Simulation summary

According to optB88-vdW//rev-vdW-DF2, CH2C(CH2)CO(ads) on Ru(0001) (remark: the same calculation in rev-vdW-DF2 missed its lab check) has a formation energy taking CH4(g), H2O(g) and H2(g) as reference states of 3.37 eV.
At the HSE06 (relaxed in HSE06) level, O at an interstitial site in a-InGaZnO4 (peroxide-type site, coordination in charge state 0: O_a (Ga 1.91 Å, In 2.63 Å), O_b (In 2.17 Å, In 2.24 Å), Fermi level: CBM, reference: ½O2) (remark: a learned potential made the glass; not checked against measurements, and a related check on crystals missed; one site in one model; includes a lasting rearrangement of the glass; a lower form of another sort isn't counted) shows a defect formation energy E^f[X^q] for q = -1 of 0.25 eV.
At the optB88-vdW//rev-vdW-DF2 level, cyclo[C(CH2CH3)(O)CHCCHCH] adsorbed on Rh(211) (remark: the same calculation in rev-vdW-DF2 missed its lab check) shows a formation energy taking CH4(g), H2O(g) and H2(g) as reference states of 6.28 eV.
According to r²SCAN+rVV10//rev-vdW-DF2, Mo(CH2CHCHCH)(ads) on Mo(110) (remark: the same calculation in rev-vdW-DF2 missed its lab check) has a reaction energy of formation from solid molybdenum, gaseous CH4 and gaseous H2 of 3.67 eV.